Simulation summary

Q: What does r²SCAN+rVV10 give for the reaction Na-O + HF → Na-F + H-O of one molecule with one Na-O bond in amorphous Na2Si2O5 (at one 2.39 Å bond picked as typical, with the attacked Na bonded to 4 O, and the leaving O to 1 Si and 5 Na at angles of 80°, 81°, 105°, 117° and 155° to the bond, in the product) (remark: a learned potential made the glass; other bonds change too; the molecule falls apart with no barrier)?
A: The distance from the attacked Na to the leaving O is 3.54 Å, the distance from the attacked Na to the molecule's F is 2.24 Å, the distance from the molecule's F to the transferred H is 1.34 Å and the distance from the leaving O to the transferred H is 1.05 Å.

Q: What does PBEsol on r²SCAN+rVV10 geometries give for a substrate-free Hf$_{0.5}$Zr$_{0.5}$O$_2$ film 5 cation layers thick, cut parallel to the (101) plane of the tetragonal P42/nmc crystal (planes indexed in a 3.6 × 3.6 × 5.2 Å lattice, alternating hafnium and zirconium planes, 2 F replacing oxygen at each of 2 site(s) per 45 Å² per face) (remark: not checked against measurements; the bare film is only metastable)?
A: The energy change from the bare film (per O replaced by 2 F, taking up HF and giving off H2O, negative if favorable) is -2.019 eV.